DFT results

Within r²SCAN molecular dynamics, the recoil ejection of Hf from the surface of OH-bearing amorphous HfO₂ with 6.7 OH per nm² (kick along the outward normal to the Hf atom, which has 7 Hf-O bonds to the surface and lies 4.27 Å below the highest atom, 1.19 nm² cell at 0 K, one trajectory after a recoil of 27.55 eV, the departing fragment being the kicked atoms with any ligands that hung on them, less any that have broken away) (remark: a learned potential made the glass) is found to have a force pulling the departing fragment back (at 10.3 fs) of 5.65 eV/Å, a force pulling the departing fragment back (at 19.3 fs) of 5.15 eV/Å, a force pulling the departing fragment back (at 29.8 fs) of 4.73 eV/Å, a force pulling the departing fragment back (at 40.3 fs) of 4.85 eV/Å, a force pulling the departing fragment back (at 52.3 fs) of 4.51 eV/Å and a force pulling the departing fragment back (at 65.8 fs) of 5.85 eV/Å.
Within r²SCAN molecular dynamics, the recoil ejection of In from the surface of reconstructed OH-terminated a-InGaZnO₄ surface (kick along the outward normal to the In atom, which has 6 In-O bonds to the surface and lies 2.19 Å below the highest atom, 1.16 nm² cell at 0 K, one trajectory after a recoil of 10.3 eV, the departing fragment being the kicked atoms with any ligands that hung on them, less any that have broken away) (remark: may be off, as the trajectory didn't conserve energy well; a learned potential made the glass) is found to have a force pulling the departing fragment back (at 13.3 fs) of 3.90 eV/Å, a force pulling the departing fragment back (at 26.8 fs) of 3.82 eV/Å, a force pulling the departing fragment back (at 41.8 fs) of 3.58 eV/Å, a force pulling the departing fragment back (at 59.8 fs) of 3.61 eV/Å, a force pulling the departing fragment back (at 83.8 fs) of 2.01 eV/Å and a force pulling the departing fragment back (at 116.8 fs) of 2.72 eV/Å.
Within r²SCAN molecular dynamics, the recoil ejection of TiO3 from the surface of initially bare TiN(100), with N replaced by O at 8.4 per nm² (kick along the outward normal to the group TiO3 as a whole with ligands that it shared with its neighbours, which has 2 Ti-N and 12 O-Ti bonds to the surface and whose Ti lies 0.36 Å below the highest atom, 0.71 nm² cell at 0 K, one trajectory after a recoil of 23.21 eV, the departing fragment being the kicked atoms with any ligands that hung on them, less any that have broken away) is found to have a force pulling the departing fragment back (at 80.59 fs) of 3.29 eV/Å, a force pulling the departing fragment back (at 104.56 fs) of 3.71 eV/Å, a force pulling the departing fragment back (at 167.63 fs) of 0.34 eV/Å, a force pulling the departing fragment back (at 170.15 fs) of 0.29 eV/Å and a force pulling the departing fragment back (at 199.08 fs) of 0.23 eV/Å.
The recoil ejection of ZnF from the surface of initially bare wurtzite ZnO(10-10), then modified (O replaced by 2 F: 6.0 per nm²) (kick along the outward normal to the group ZnF as a whole with ligands that it shared with its neighbours, which has 1 Zn-O, 2 Zn-F and 1 F-Zn bonds to the surface and whose Zn lies 0.75 Å below the highest atom, 1.34 nm² cell at 0 K, one trajectory after a recoil of 12.09 eV, the departing fragment being the kicked atoms with any ligands that hung on them, less any that have broken away) was studied in r²SCAN molecular dynamics (remark: may be off, as the trajectory didn't conserve energy well), where its force pulling the departing fragment back (at 9.93 fs) equals 2.59 eV/Å, its force pulling the departing fragment back (at 20.69 fs) equals 2.91 eV/Å, its force pulling the departing fragment back (at 31.98 fs) equals 3.34 eV/Å, its force pulling the departing fragment back (at 44.39 fs) equals 3.42 eV/Å, its force pulling the departing fragment back (at 58.72 fs) equals 3.66 eV/Å and its force pulling the departing fragment back (at 73.52 fs) equals 3.66 eV/Å.